compound & space group & case & method & result \\
\hline
TaWSi & Pnma & - & r²SCAN & formation energy -0.39 eV per atom \\
hexagonal NaBC & P6$_3$/mmc & - & diffusion Monte Carlo on cohesion (with LDA's fixed nodes) & DMC atomization energy per atom 4.98 eV per atom \\
Rb2NaScF6 & Fm-3m & (111) surface & r²SCAN & surface formation energy 0.50 J/m^2 \\
Zr5Pt3 & P63/mcm & - & r²SCAN & shear modulus μ 43 GPa; elastic modulus 117 GPa \\
orthorhombic SrCaSi & Pnma & - & r2SCAN+rVV10 & ρ$_{calc}$ 2.88 g/cm3; ΔE vs. competing phases -20 meV atom⁻¹; energy of cohesion 3.55 eV per atom \\
Sc4C3 & I-43d & - & HSE & theoretical E$_g$ 1.01 eV \\
hexagonal Zn$_2$Mo$_3$O$_8$ & P6$_3$mc & - & r2SCAN+U & bulk modulus B 191 GPa \\
LiBaN & P42/mmc & - & QSGW with the vertex & bandgap E$_g$ (QSGW + vertex) 0.88 eV; vertex-corrected QSGW direct band gap 1.23 eV \\